Simulation summary

isolated Rh adatom at the A-type step (square microfacet) of Ag(111) | transition-state theory on RPBE with r²SCAN+rVV10's prefactor (remark: the same calculation in r2SCAN+rVV10 missed its lab check on barriers; the adatom is metastable, as it's lower once it enters or rearranges the surface; only a scale, as the barrier is under 3 kT) | terrace hopping rate per path at 250 °C 1.5e+11 s⁻¹ | terrace hopping rate per path at 400 °C 2.5e+11 s⁻¹
isolated Fe adatom at the B-type step (triangular microfacet) on Pd(111) | transition-state theory on PBEsol (remark: the same calculation in r2SCAN+rVV10 missed its lab check on barriers; the adatom is metastable, as it's lower once it enters or rearranges the surface; only a scale, as the barrier is under 3 kT) | terrace hopping rate per path at 400 °C 2.4e+11 s⁻¹
single Ir atom adsorbed at a close-packed step of Nb(110) | transition-state theory on PBEsol (remark: the same calculation in r2SCAN+rVV10 missed its lab check on barriers; the adatom is metastable, as it's lower once it enters or rearranges the surface) | terrace hopping rate per path at 25 °C 260 s⁻¹ | terrace hopping rate per path at 100 °C 22000 s⁻¹ | terrace hopping rate per path at 250 °C 3.6e+06 s⁻¹ | terrace hopping rate per path at 400 °C 6.1e+07 s⁻¹
isolated Sb adatom at the A-type step (square microfacet) of Ni(111) | transition-state theory on r²SCAN+rVV10 with RPBE's prefactor (remark: this method missed its lab check on barriers) | terrace hopping rate per path at 25 °C 6.9e+09 s⁻¹ | terrace hopping rate per path at 100 °C 2.1e+10 s⁻¹ | terrace hopping rate per path at 250 °C 7.2e+10 s⁻¹
isolated Ti adatom at the B-type step (triangular microfacet) on Cu(111) | transition-state theory on RPBE with r²SCAN+rVV10's prefactor (remark: the same calculation in r2SCAN+rVV10 missed its lab check on barriers; only a scale, as the barrier is under 3 kT) | terrace hopping rate per path at 25 °C 7.2e+11 s⁻¹ | terrace hopping rate per path at 100 °C 8.6e+11 s⁻¹ | terrace hopping rate per path at 250 °C 1.1e+12 s⁻¹ | terrace hopping rate per path at 400 °C 1.2e+12 s⁻¹
isolated Pd adatom at the A-type step (square microfacet) of Al(111) | transition-state theory on r²SCAN+rVV10 (remark: this method missed its lab check on barriers; the adatom is metastable, as it's lower once it enters or rearranges the surface; only a scale, as the barrier is under 3 kT) | terrace hopping rate per path at 25 °C 1.6e+11 s⁻¹ | terrace hopping rate per path at 100 °C 2.8e+11 s⁻¹ | terrace hopping rate per path at 250 °C 5.3e+11 s⁻¹ | terrace hopping rate per path at 400 °C 7.5e+11 s⁻¹
single Ru atom adsorbed at a close-packed step of Au(100) | transition-state theory on RPBE with r²SCAN+rVV10's prefactor (remark: the same calculation in r2SCAN+rVV10 missed its lab check on barriers; the adatom is metastable, as it's lower once it enters or rearranges the surface) | terrace hopping rate per path at 25 °C 7.3e-06 s⁻¹ | terrace hopping rate per path at 100 °C 0.027 s⁻¹ | terrace hopping rate per path at 250 °C 310 s⁻¹ | terrace hopping rate per path at 400 °C 56000 s⁻¹
a single Au adatom at a B step (with a triangular microfacet) of Pt(111) | transition-state theory on PBEsol (remark: the same calculation in r2SCAN+rVV10 missed its lab check on barriers; only a scale, as the barrier is under 3 kT) | terrace hopping rate per path at 400 °C 7.9e+10 s⁻¹
single Mg atom adsorbed at a close-packed step of Ta(110) | transition-state theory on RPBE with PBEsol's prefactor (remark: the same calculation in r2SCAN+rVV10 missed its lab check on barriers) | terrace hopping rate per path at 25 °C 2.1e+10 s⁻¹ | terrace hopping rate per path at 100 °C 5.1e+10 s⁻¹
isolated Co adatom at the A-type step (square microfacet) of Re(0001) | transition-state theory on PBEsol with r²SCAN+rVV10's prefactor (remark: the same calculation in r2SCAN+rVV10 missed its lab check on barriers; functionals disagree on its spin) | terrace hopping rate per path at 25 °C 380000 s⁻¹ | terrace hopping rate per path at 100 °C 9.3e+06 s⁻¹ | terrace hopping rate per path at 250 °C 3.6e+08 s⁻¹ | terrace hopping rate per path at 400 °C 2.7e+09 s⁻¹
isolated Bi adatom at the A-type step (square microfacet) of Ti(0001) | transition-state theory on PBEsol (remark: the same calculation in r2SCAN+rVV10 missed its lab check on barriers; only a scale, as the barrier is under 3 kT) | terrace hopping rate per path at 25 °C 2.8e+11 s⁻¹ | terrace hopping rate per path at 100 °C 3.5e+11 s⁻¹ | terrace hopping rate per path at 250 °C 4.5e+11 s⁻¹ | terrace hopping rate per path at 400 °C 5.2e+11 s⁻¹